First-principles data

GGA-PBEsol run on Cu3 Ni1 Si2 Sr2 (P3m1, trigonal), (11-20)-oriented surface, 8.1 Å thick film finished: N(E) within ~0.2 eV of EF = 0.517 states/eV per atom
vdW-DF-cx run on VNi3 (P63/mmc), (10-10) surface, 8.5 Å film finished: N(E) within ~0.2 eV of EF = 0.738 states/eV per atom
GGA-PBEsol run on Al7 Co2 Fe2 (C2/m, monoclinic), (010)-oriented surface, 7.4 Å thick film finished: N(E) within ~0.2 eV of EF = 0.688 states/eV per atom, spin polarisation in the vicinity of the Fermi level = -8.68 %, largest local spin magnetic moment μ_spin = 1.134 μ_B
GGA-PBEsol run on Cu3 Si1 Ti2 (P6_3/mmc, hexagonal), (10-10)-oriented surface, 8.4 Å thick film finished: N(E) within ~0.2 eV of EF = 0.712 states/eV per atom, spin polarisation in the vicinity of the Fermi level = 12.93 %, largest local spin magnetic moment μ_spin = 0.972 μ_B